C<sub>10</sub>H<sub>24</sub>P<sub>2</sub>O<sub>4</sub> (space group C2/m, #12) by CAM-B3LYP -> calculated bandgap energy 8.15 eV
ZnCo<sub>2</sub>Zr (space group Fm-3m, #225) by r²SCAN -> DOS near E<sub>F</sub> (about ±0.2 eV) 0.245 states/eV per atom, mean carrier speed at the Fermi energy 3.371 10⁵ m/s
Mn5ZnGa4 (space group P4/mmm) by r²SCAN -> DOS near E<sub>F</sub> (about ±0.2 eV) 0.471 states/eV per atom, spin polarisation near the Fermi level -37.91 %, largest local magnetic moment (spin contribution) 3.067 μB
Sc<sub>4</sub>AsTe<sub>2</sub>Se (space group I4/mmm, #139) by r²SCAN -> mean atomic volume 23.4 Å^3/atom